DFT results

Mg₄AuCu (I422, tetragonal)
functional: HSE06
formation energy from the elements: -0.3 eV per atom

TaMoS3Te (P3m1), +2% biaxial strain in the (0001) plane
functional: r2SCAN+D3(BJ)
remark: doubtful: two programs disagree under rVV10
near-Fermi-level density of states (DOS, window half-width ≈ 0.2 eV): 0.234 states/eV per atom

fluorite-type GeO₂
functional: PBEsol
near-Fermi-level density of states (DOS, window half-width ≈ 0.2 eV): 0.107 states/eV per atom
ΔE relative to Pa3̄: 460.2 meV per atom

MoAgZn₂ (P4/mmm, tetragonal)
functional: mBEEF
average volume per atom: 15 Å3/atom